First-principles data

Formula & Symmetry & System & Method & Remark & Result \\
\hline
α-silver aluminium oxide & - & - & HSE06+BSE & - & median optical transition energy 5.156 eV \\
Au2InLu2 & P4/mbm, No. 127 & point defect Zn_Au, sublattice concentration 1/12 & HSE & - & density of states N(E) averaged over approximately EF ± 0.4 eV 0.461 states/eV per atom \\
AlMgO4Sc & Imma, No. 74 & neutral point defect F_i, calculated in a cell of 28 atoms & vdW-DF-cx & - & total spin moment ms of the cell 1 μ_B; largest single-site spin moment (m_max) 0.433 μ_B \\
RuCo5Al6 & Cmmm & (010) surface, 6.0 Å film & GGA-PBEsol & - & surface energy σ 2.60 J/m2 \\
B2GeRh5Sc2 & P4/mbm, No. 127 & point defect Ta_Sc, sublattice concentration 1/8 & rev-vdW-DF2 & - & density of states N(E) averaged over approximately EF ± 0.4 eV 0.312 states/eV per atom \\
Al2CaRh2 & P4/mbm, No. 127 & (100) surface, thickness t = 11.1 Å & r²SCAN & - & surface energy σ 1.86 J/m2 \\
Ru5Sc4Zr & P4/mmm, No. 123 & - & PET-OMAD-S (machine-learned potential) & - & lowest optical phonon frequency at Γ (imaginary shown as negative) 49.17 1/cm \\
Bi2PtSe & R-3m, No. 166 & - & GGA-PBEsol & without LO-TO splitting & ω_max(Γ) 135 1/cm \\
MnNiF6 & R-3 & Ti substituting for Mn, 1 in 4 & PBEsol+DMFT & - & largest long-lived d-shell local moment in the paramagnetic state 2.953 μ_B; largest instantaneous d-shell moment m_inst 3.075 μ_B \\
CaThI6 & C2/m & sheet, 2 layers & HSE06+D3(BJ) & - & CBM depth below vacuum 3.46 eV \\
ZrPtSe2Te2 & P3m1 & - & OFR2 & - & density of states N(E) averaged over approximately EF ± 0.4 eV 0.329 states/eV per atom \\
BiFr3 & Fm-3m, No. 225 & (110) surface, thickness t = 9.9 Å & HSE & doubtful: this k-mesh is coarse for a metal & workfunction 2.48 eV \\
Sc5Co4Ga & P4/mmm & (110) surface, 8.8 Å film & HSEsol & - & density of states N(E) averaged over approximately EF ± 0.2 eV 0.311 states/eV per atom; largest single-site spin moment (m_max) 1.704 μ_B \\
Zr3N2 & R3m & (11-20) surface, 6.4 Å film & GGA-PBEsol & - & surface energy σ 2.34 J/m2 \\
GaInTe3 & C2, No. 5 & (100) surface, thickness t = 12.8 Å & r²SCAN & - & ionization potential 4.84 eV \\
CuNiP2Sr2 & P-6m2, No. 187 & - & GGA-PBEsol & - & average volume per atom 19.7 A^3/atom \\
CoNiRu2 & Pmmm, No. 47 & - & DFT-LDA & - & density of states N(E) averaged over approximately EF ± 0.4 eV 1.397 states/eV per atom; DOS spin polarization near EF -3.69 %; largest single-site spin moment (m_max) 0.769 μ_B \\
Ga4AlN3P2 & C2 & In substituting for Ga (4-fold site), 1 in 12 & optB88-vdW & doubtful: it includes the strain energy of another functional's geometry & energy of substitution 1.05 eV \\
AlCsSe2 & Ama2, No. 40 & - & HSE & - & enthalpy of formation -1.33 eV/atom \\
HgI4SnTl2 & C2/m, No. 12 & neutral point defect Sn_I (4-fold site), calculated in a cell of 24 atoms & r²SCAN & doubtful: the moment doesn't fit the electron count, so bands are partly filled on this k-mesh & total spin moment ms of the cell 0.500 μ_B; largest single-site spin moment (m_max) 0.138 μ_B \\
GeIn2O7Si & Cm, No. 8 & neutral point defect V_Si, calculated in a cell of 44 atoms & GGA-PBEsol & doubtful: the cell isn't fully relaxed & calculated widest DOS gap near the Fermi level EF 1.105 eV; calculated gap between the highest occupied and lowest unoccupied levels 1.105 eV \\
B4RuU & Cmmm, No. 65 & (010) surface, thickness t = 14.0 Å & r²SCAN & - & workfunction 3.12 eV \\
Sn5Ge3Si6 & P1 & neutral Sn-on-Si antisite (next to 2 Ge, 1 Si and 1 Sn), 28-atom cell & r2SCANh & - & calculated widest DOS gap near the Fermi level EF 0.726 eV; calculated gap between the highest occupied and lowest unoccupied levels 0.726 eV \\
RhPt2Bi4 & C2/m & (001) surface, 6.1 Å film & r²SCAN & - & average nearest-neighbor distance 2.659 angstrom; extent of the slab's atomic coordinates along the surface normal 5.110 angstrom; shortest interatomic distance d_min 2.605 angstrom \\
FePt2 & I4/mmm, No. 139 & (001) surface, thickness t = 5.7 Å & MS-B86bl & - & density of states N(E) averaged over approximately EF ± 0.2 eV 0.694 states/eV per atom; DOS spin polarization near EF -24.97 %; largest single-site spin moment (m_max) 3.244 μ_B \\
AuRu4Sc5 & P4/mmm, No. 123 & - & PET-OMat-S (machine-learned potential) & - & average volume per atom 17.1 A^3/atom \\
BiTeO4 & Cc & neutral Te vacancy (3-fold site), 24-atom cell, from the pure elements & LAK & doubtful: it includes the strain energy of another functional's geometry & energy of formation 6.69 eV \\
BCo6Ti2 & Fm-3m, No. 225 & (111) surface, thickness t = 8.4 Å & PET-OMat-S (machine-learned potential) & - & surface energy σ 2.49 J/m2 \\
MgCdS2 & Pmc21 & (010) surface, 14.1 Å film & PET-OMat-S (machine-learned potential) & - & surface energy σ 0.35 J/m2 \\
Al6CuTi & P4/mmm, No. 123 & neutral point defect B_i, calculated in a cell of 32 atoms & HSE & - & density of states N(E) averaged over approximately EF ± 0.4 eV 0.376 states/eV per atom \\
ClCuINa & P3m1, No. 156 & - & GGA-PBEsol & - & unit cell dimension a 4.307 angstrom; unit-cell edge length c 6.988 angstrom \\
HgZnS2 & Cm & (010) surface, 9.8 Å film & GGA-PBEsol & - & surface energy σ 0.35 J/m2 \\